DFT results

compound, case, functional, remark, result
pristine (0001) facet of β-phase Si3N4, "surface N atom (bonded to 2 Si, and to Si of the adsorbate; 0.3 Å below the adsorbate-free surface's top heavy atom) beside the adsorbed product of the step SiCl3* → SiCl2* + Cl* (earlier: Si2Cl6 dissociates at its bond to SiCl3; SiCl3 = trichlorosilyl), coverage 0.67 per nm²", r²SCAN on r²SCAN+rVV10 geometries, "the surface is metastable, as it has a lower form; the product may have lower forms", "Bader charge of N (ground state) -2.26 e; Bader charge of N (with the core hole, counting its charge) -1.71 e"
"stack of ZrO2 (monoclinic, (010) orientation) between TiN(001) electrodes with its oxygen content raised by 5.5 atoms/nm²", N atom (bonded to 5 Ti at 2.05 to 2.12 Å; 2.2 Å from the defect's centre; 4.3 Å into the electrode from the electrode's other outer plane) at a Ti vacancy (4.3 Å into the electrode from the electrode's outer plane) in a stack, r²SCAN, one small model of the interface, Bader charge of N (ground state) -1.71 e
"ZrO2(-111) (monoclinic, hydroxylated, bridging OH at 4.5 nm⁻²)", "N atom (bonded to H, C and N; donating an H bond to O) of intact adsorbed 1,2,4-triazole, coverage 0.75 per nm²", r²SCAN on r²SCAN+rVV10 geometries, -, "Bader charge of N (ground state) -0.91 e; Bader charge of N (with the core hole, counting its charge) -0.96 e; adsorbate's gain of Bader electrons with the core hole (which overstates the charge transfer) 0.14"
bare Ir(111) surface, "N atom (bonded to C and W) of intact adsorbed W(NtBu)2(NMe2)2, coverage 0.63 per nm²", r²SCAN on r²SCAN+rVV10 geometries, -, Bader charge of N (ground state) -1.18 e
bare Mo(110) surface, "N atom (bonded to 2 H and C, and to Mo of the surface) of intact adsorbed MeNH2, coverage 0.89 per nm²", r²SCAN on r²SCAN+rVV10 geometries, -, "Bader charge of N (ground state) -1.24 e; Bader charge of N (with the core hole, counting its charge) -1.33 e; adsorbate's gain of Bader electrons with the core hole (which overstates the charge transfer) 0.47"
Ru(0001) surface with a monolayer of hydrogen adsorbed at fcc hollow sites, "N atom (in a molecule with no bond to the surface; bonded to 2 C and Si; one of 2 alike) of intact adsorbed SiMe2(NMe2)2, coverage 0.99 per nm²", r²SCAN on r²SCAN+rVV10 geometries, "at best metastable, as a reacted form is lower; the hole is probably overscreened in this small cell", "Bader charge of N (with the core hole, counting its charge) -1.31 e; adsorbate's gain of Bader electrons with the core hole (which overstates the charge transfer) 0.27"